Q: What does r2SCAN give for a neutral vacant nickel site in spinel Ni₃S₄ (8a site (0.12, 0.12, 0.12), Ni-rich conditions)?
A: The ΔE_f is 1.5 eV.

Q: What does r2SCAN+rVV10 give for a neutral N vacancy in Ba2GaGeN (P21/m) (N-rich)?
A: The ΔE_f is 1.5 eV.